Simulation summary

tetragonal P4mm BaTiO3(001) ferroelectric capacitor with Pt(001) electrodes under short-circuit boundary conditions, 17 cation planes thick, ending in BaO, at -2% biaxial strain, fcc Pt strained to fit the film, abrupt single-domain model, planes counted from the interface that the polarization points away from by r²SCAN+rVV10 (remark: not checked against measurements) → DOS(EF) of cation plane 13 1.2e-06 per eV per cation, DOS(EF) of cation plane 14 0.00032 per eV per cation, DOS(EF) of cation plane 15 0.00012 per eV per cation, DOS(EF) of cation plane 16 0.0058 per eV per cation, DOS(EF) of cation plane 17 0.019 per eV per cation
shorted PbTiO3 FeCAP (P4mm phase, (001) orientation) with RuO2-terminated SrRuO3(001) on both sides, 25 cation planes thick, ending in PbO, cubic perovskite SrRuO3 strained to fit the film, abrupt single-domain model, planes counted from the interface that the polarization points away from by r²SCAN+rVV10 (remark: not checked against measurements) → DOS(EF) of cation plane 13 2.3e-09 per eV per cation, DOS(EF) of cation plane 14 2e-08 per eV per cation, DOS(EF) of cation plane 15 1.7e-08 per eV per cation, DOS(EF) of cation plane 16 1.5e-07 per eV per cation, DOS(EF) of cation plane 17 1.7e-07 per eV per cation, DOS(EF) of cation plane 18 2.8e-06 per eV per cation
a shorted capacitor of tetragonal (P4mm) PbTiO3 (001) between Pt(001) electrodes, 17 cation planes thick, ending in TiO2, fcc Pt strained to fit the film, abrupt single-domain model, with Hf in place of all the outermost cations at its top interface, polarized away from the top interface, planes counted from the interface that the polarization points away from by r²SCAN+rVV10 (remark: not checked against measurements) → DOS(EF) of cation plane 13 0.00073 per eV per cation, DOS(EF) of cation plane 14 0.00070 per eV per cation, DOS(EF) of cation plane 15 0.022 per eV per cation, DOS(EF) of cation plane 16 0.042 per eV per cation, DOS(EF) of cation plane 17 0.29 per eV per cation
shorted BaTiO3 FeCAP (P4mm phase, (001) orientation) with RuO2-terminated SrRuO3(001) on both sides, 21 cation planes thick, ending in BaO, cubic perovskite SrRuO3 strained to fit the film, abrupt single-domain model, planes counted from the interface that the polarization points away from by r²SCAN+rVV10 (remark: not checked against measurements) → DOS(EF) of cation plane 13 9.6e-08 per eV per cation, DOS(EF) of cation plane 14 1.7e-05 per eV per cation, DOS(EF) of cation plane 15 1.4e-06 per eV per cation, DOS(EF) of cation plane 16 0.00024 per eV per cation, DOS(EF) of cation plane 17 2e-05 per eV per cation, DOS(EF) of cation plane 18 0.0032 per eV per cation
a shorted capacitor of tetragonal (P4mm) PbTiO3 (001) between V(001) electrodes, 16 cation planes thick, ending in TiO2 below and PbO above, bcc V strained to fit the film, abrupt single-domain model, polarized toward the top interface, planes counted from the interface that the polarization points away from by r²SCAN+rVV10 (remark: not checked against measurements; the electrode is strained by up to 7.9%) → DOS(EF) of cation plane 13 0.030 per eV per cation, DOS(EF) of cation plane 14 0.014 per eV per cation, DOS(EF) of cation plane 15 0.63 per eV per cation, DOS(EF) of cation plane 16 0.16 per eV per cation
shorted BaTiO3 FeCAP (P4mm phase, (001) orientation) with SrO-terminated SrIrO3(001) on both sides, 17 cation planes thick, ending in TiO2, cubic perovskite SrIrO3 strained to fit the film, abrupt single-domain model, planes counted from the interface that the polarization points away from by r²SCAN+rVV10 (remark: not checked against measurements) → DOS(EF) of cation plane 13 1.9e-05 per eV per cation, DOS(EF) of cation plane 14 6.8e-06 per eV per cation, DOS(EF) of cation plane 15 0.00047 per eV per cation, DOS(EF) of cation plane 16 0.0010 per eV per cation, DOS(EF) of cation plane 17 0.017 per eV per cation